DFT results

We ran DFT (r2SCAN) on orthorhombic ordered Zr1.5Ti0.5Sb (Immm) and found that its stiffness coefficient c44 is 34.8 GPa, its stiffness coefficient c55 is 30.8 GPa and its stiffness coefficient c66 is 106 GPa.